{"formula": "HgZrI4", "sg": "C2/c, monoclinic", "xc": "r2SCAN+rVV10", "average QTAIM atomic volume of Hg [Å^3]": 44.2, "average QTAIM atomic volume of Zr [Å^3]": 14.5, "average QTAIM atomic volume of I [Å^3]": 46.8}
{"formula": "Sc2AlSi", "sg": "Amm2", "xc": "r²SCAN", "aluminum electric field gradient (Vzz) [×10²¹ V/m²]": 1.10, "EFG asymmetry (Al)": 0.17, "abs(CQ) for Al [MHz]": 3.89, "highest Al NQR frequency [MHz]": 1.16, "silicon electric field gradient (Vzz) [×10²¹ V/m²]": -0.80, "EFG asymmetry (Si)": 0.48}